Calculated properties

With r²SCAN+rVV10//rev-vdW-DF2, we obtain for CoH(PF3)4 adsorbed on the Co/Si-terminated CoSi(100) surface (remark: the same calculation in rev-vdW-DF2 missed its lab check; the slab's lower magnetic state isn't used) an adsorption energy (negative if bound) of -0.84 eV and a formation energy (against Co(s), HF(g), PH3(g) and H2(g)) of -9.27 eV.
With r²SCAN+rVV10, we obtain for tBuNH2 adsorbed on TiN(111), with a full layer of NH in the places of the next N (coverage 1.08 per nm², intact) (remark: not checked against measurements; an idealized termination) an adsorption energy (negative if bound) of -0.48 eV.
Calculations on HF on Ge(100)-(2×1) where every dimer carries one OH on one atom and one H on the other, the OH always on the same side of the row (molecularly adsorbed at 0.78 per nm²) with HSE06-D3//r²SCAN+rVV10 (remark: not checked against measurements) yield an adsorption energy (negative if bound) of -0.75 eV.
Calculations on tricarbonyl(1,3-cyclohexadiene)ruthenium adsorbed on W(110), with half a layer of O in threefold hollows (2×1) (coverage 0.88 per nm², intact) with r²SCAN+rVV10 (remark: not checked against measurements; a bond of the surface opens) yield an adsorption energy (negative if bound) of -2.66 eV.
With r²SCAN+rVV10//rev-vdW-DF2, we obtain for Si2H6 adsorbed on Si-terminated C49-TiSi2(021) (axes a < c < b) (remark: the same calculation in rev-vdW-DF2 missed its lab check) an adsorption energy (negative if bound) of -0.34 eV and a formation energy (against SiH4(g) and H2(g)) of -0.22 eV.
With ωB97M-V//r²SCAN+rVV10, we obtain for N2H4 adsorbed on fluorinated α-Al2O3(0001), with 15.3 bridging F per nm² (coverage 0.73 per nm², intact) (remark: not checked against measurements) an adsorption energy (negative if bound) of -0.28 eV.
With rev-vdW-DF2, we obtain for B2H6 on p(2×1)-O/Mo(110), 0.5 ML O in threefold hollows (molecularly adsorbed at 0.89 per nm²) (remark: not checked against measurements; at best metastable, as a reacted form is lower in r2SCAN+rVV10) an adsorption energy (negative if bound) of -0.39 eV.
Calculations on MoO2Cl2 on F-terminated wurtzite ZnO(10-10), 11.9 F per nm² (molecularly adsorbed at 0.75 per nm²) with HSE06-D3//r²SCAN+rVV10 (remark: not checked against measurements; partly dissociated, with a bond stretched by over 18%; the surface is metastable, as it has a lower form; at best metastable, as a reacted form is lower in r2SCAN+rVV10; a bond of the surface opens) yield an adsorption energy (negative if bound) of -1.13 eV.
Calculations on HF adsorbate on Si(111) with a complete Si–F termination layer (molecularly adsorbed at 0.87 per nm²) with CCSD(T)-corrected RPA+rSE//r²SCAN+rVV10 (remark: not checked against measurements; an idealized termination) yield an adsorption energy (negative if bound) of -0.07 eV.
Calculations on HF on N/Rh(111) at an N precoverage of 6.0 atoms/nm² (in-plane cell area 1.01 nm²) with r²SCAN+rVV10//rev-vdW-DF2 (remark: the same calculation in rev-vdW-DF2 missed its lab check on clean surfaces; the layer rearranges into a lower form than its reference; the slab's lower magnetic state isn't used) yield an adsorption energy (negative if bound) of -0.33 eV and a change in adsorption energy from the clean surface (positive if weaker) of -0.08 eV.
With rev-vdW-DF2, we obtain for CH3C(CH2)CH3 adspecies on the Si termination of tetragonal MoSi2(112) (remark: this method missed its lab check) an adsorption energy (negative if bound) of -1.19 eV and a formation energy (against CH4(g) and H2(g)) of 2.11 eV.
Calculations on AlH(CH3)2 adsorbed on the mixed aluminum/nickel-terminated (110) face of NiAl already covered with 7.5 chlorine atoms per square nanometer (in-plane cell area 0.94 nm²) with RPBE//rev-vdW-DF2 (remark: the same calculation in rev-vdW-DF2 missed its lab check on clean surfaces; the layer rearranges into a higher form than its reference, and a lower one may exist) yield an adsorption energy (negative if bound) of -0.47 eV and a change in adsorption energy from the clean surface (positive if weaker) of 0.60 eV.
Calculations on adsorbed cyclo-C(CH2CH3)CH2CH2CH2CH on the (10-11) surface of ruthenium with RPBE//rev-vdW-DF2 (remark: the same calculation in rev-vdW-DF2 missed its lab check) yield an adsorption energy (negative if bound) of 0.07 eV and a formation energy (against CH4(g) and H2(g)) of 6.86 eV.
Calculations on RuCp2 adsorbed on bare InP(110) (molecularly adsorbed at 0.68 per nm²) with RPBE-D3//r²SCAN+rVV10 (remark: the same calculation in r2SCAN+rVV10 missed its lab check) yield an adsorption energy (negative if bound) of -0.60 eV.
With HSE06-D3//r²SCAN+rVV10, we obtain for HCOOH on the dehydroxylated, siloxane-bridged α-quartz SiO2(0001) surface (molecularly adsorbed at 0.70 per nm²) (remark: not checked against measurements) an adsorption energy (negative if bound) of -0.33 eV.
Calculations on atomic F adsorbed on bare tetragonal SrTiO3(001), SrO-ended (surface concentration 0.83E14 cm-2) with r²SCAN+rVV10 (remark: not checked against measurements; the real surface's reconstruction is left out) yield an adsorption energy (negative if bound) of -3.26 eV and an adsorption energy (against half a free F2 molecule) of -2.39 eV.
Calculations on Co(iPr-amd)2 adsorbed on Si-terminated CoSi2(111) precovered with 16.1 Si per nm² (1.49 nm² cell, iPr-amd: N,N'-diisopropylacetamidinate) with RPBE//rev-vdW-DF2 (remark: the same calculation in rev-vdW-DF2 missed its lab check on clean surfaces; may be bound too weakly, as this method favours another spin) yield an adsorption energy (negative if bound) of 1.29 eV.
Calculations on SiCl2 on fluorinated m-HfO2(-111), surface F density 18.3 × 10¹⁴ cm⁻² (molecularly adsorbed at 0.76 per nm²) with HSE06-D3//r²SCAN+rVV10 (remark: not checked against measurements; the surface is metastable, as it has a lower form) yield an adsorption energy (negative if bound) of -0.63 eV.
Calculations on GaMe2(OiPr) adsorbed on bare Cu(111) (molecularly adsorbed at 0.67 per nm²) with vdW-DF2 (remark: the same calculation in r2SCAN+rVV10 missed its lab check; counts from the monomer, though the vapour can be largely dimers) yield an adsorption energy (negative if bound) of -0.80 eV.
Calculations on iPrOH adsorbed on Ir(111), with a quarter layer of O in fcc hollows (2×2) (molecularly adsorbed at 0.98 per nm²) with r²SCAN+rVV10 (remark: not checked against measurements) yield an adsorption energy (negative if bound) of -1.23 eV.
With rev-vdW-DF2, we obtain for EtCpH adsorbed on Si-terminated IrSi(011) (axes b < a < c) (EtCpH: 1-ethylcyclopentadiene) (remark: this method missed its lab check) an adsorption energy (negative if bound) of -1.99 eV and a formation energy (against CH4(g) and H2(g)) of 5.12 eV.
With ωB97M-V//r²SCAN+rVV10, we obtain for NH3 adsorbed on β-Si3N4(0001) with 6.0 Cl and 6.0 NH per nm² (coverage 0.67 per nm², intact) (remark: not checked against measurements) an adsorption energy (negative if bound) of -0.19 eV.
Calculations on O3 on a fluorinated rutile TiO2(110) slab with 5.2 terminal and 5.2 bridging F per square nanometre (molecularly adsorbed at 0.87 per nm²) with ωB97M-V//r²SCAN+rVV10 (remark: not checked against measurements; depends on the slab's thickness; the surface is metastable, as it has a lower form) yield an adsorption energy (negative if bound) of -0.22 eV.
Calculations on ZrCl4 adsorbed on the amorphous InGaZnO4 surface carrying 6.9 OH per square nanometre (molecularly adsorbed at 0.86 per nm²) with rev-vdW-DF2//r²SCAN+rVV10 (remark: not checked against measurements; one small patch, and a learned potential made the glass; the surface is metastable, as it has a lower form; a bond of the surface opens) yield an adsorption energy (negative if bound) of -2.54 eV.